First-principles data

When the hcp Ru(0001) / 6 atomic planes of O-terminated rutile RuO2(100) / hcp Ru(0001) junction (stacking listed from the bottom, 12:5:12 coincidence supercell, up to 3% strain, close-packed rows aligned) is calculated with RPBE (remark: the same calculation in r2SCAN missed its lab check; an idealized interface; a layer is distorted or partly rebuilt), the work of adhesion per unit area of the upper Ru to the RuO2 is 1.44 J/m^2. We ran PBEsol on the hcp Ru(0001) / C54 TiSi2(001) junction (listed from the bottom up, matched at 3:1 surface cells, strained by up to 1%, close-packed rows parallel, with a the shortest axis and c the longest) (remark: the same calculation in r2SCAN missed its lab check; an idealized interface) and found that its Wad (TiSi2 on Ru) is 5.21 J/m^2. We ran r2SCAN on the C54 TiSi2(001) / 7 atomic planes of Ti-terminated rock-salt TiN(111) / C54 TiSi2(001) junction (bottom layer first, surface-cell ratio 3:7:3, strain ≤ 3%, close-packed rows twisted 18° at the lower interface and 18° at the upper, axes ordered a < b < c) (remark: this method missed its lab check; an idealized interface) and found that its work of adhesion between TiN and upper TiSi2 is 3.87 J/m^2. When the C11b MoSi2(110)/TiN(111)/C11b MoSi2(110) junction with 7 atomic layers of N-terminated rock-salt TiN (layers given from bottom to top, coincidence supercell of 3:7:3 surface cells, strain ≤ 0.8%, close-packed directions rotated by 19° then 19° from one crystal to the next) is calculated with PBEsol (remark: the same calculation in r2SCAN missed its lab check; an idealized interface), the work of adhesion between TiN and upper MoSi2 is 3.13 J/m^2.